Computed values

When wurtzite Al0.67Sc0.33N with Mg on 8.33% of the cation sites and Hf on 8.33% of the cation sites (stress-free, one quasi-random Al24Sc16Hf4Mg4N48 cell) is calculated with DFT-HSE06 (remark: this method missed its lab check), the theoretical band-gap energy (counting any defect levels) is 3.58 eV.

When Bernal-stacked bilayer BN in the parallel Ab Bc configuration (+4% in-plane biaxial strain, sites labeled bottom to top, uppercase for anions and lowercase for cations) is calculated with HSE06 on r²SCAN+rVV10 geometries (remark: not checked against measurements), the theoretical band-gap energy is 5.57 eV.

We ran DFT (LDA) on Gd,Ga-codoped polar orthorhombic (Pca2_1) Hf0.5Zr0.5O2 with Gd on 6.25% and Ga on 6.25% of the cation sites and compensating vacancies on 3.12% of the O sites (no applied stress, one SQS realization with cell contents Hf14Zr14Gd2Ga2O62) (remark: not checked against measurements; 4f levels left out) and found that its theoretical band-gap energy (counting any defect levels) is 3.71 eV.

We ran DFT (LDA) on wurtzite Al0.67Sc0.33N with Gd on 12.5% of the cation sites (stress-free, one quasi-random Al26Sc16Gd6N48 cell) (remark: the same calculation in HSE06 missed its lab check; 4f levels left out) and found that its theoretical band-gap energy (counting any defect levels) is 2.83 eV.